Al3N2As [#44], neutral arsenic antisite on the nitrogen site, 30-atom cell | PBE+D3 | average DOS within approximately ±0.4 eV of the Fermi level 0.132 states/eV per atom
(001)-oriented Fe2CoPt surface [#63], 4.1 Å film | EAM (force field) | surface energy per unit area 2.3 J/m2
Zr4TiCN4 [#71] | PET-OMAD-S (machine-learned potential) | E_f -1.8 eV/atom
Mg4ZrN4 [#215] | B3LYP | theoretical maximum bandgap in the neighbourhood of the Fermi energy 4.158 eV | theoretical energy gap between occupied and unoccupied states 4.158 eV